DFT results

Task: estimate the GGA-PBEsol result for FeCo₄Ga₃ (R-3m) (-2% biaxial strain in the (0001) plane).
Answer: density of states within about 0.2 eV of the Fermi level 0.447 states/eV per atom, spin polarisation near the Fermi level 46.74 %, largest spin moment on one atom 2.679 μB, energy relative to the unstrained cell 12.47 meV/atom and mean in-plane stress, positive in tension -8.860 GPa

Q: What does OFR2 give for VNi₅Cu₂ (I4/mmm)?
A: The density of states within about 0.2 eV of the Fermi level is 0.735 states/eV per atom.

Task: estimate the GGA-PBEsol result for Rb2IrCl2Br4 (I4/mmm) (on the lattice of Cs2IrCl2Br4).
Answer: density of states within about 0.2 eV of the Fermi level 0.804 states/eV per atom

Q: What does GFN1-xTB (tight binding) give for Ge₂SiC (R-3m) (at 1.5 GPa)?
A: The density of states within about 0.2 eV of the Fermi level is 0.508 states/eV per atom.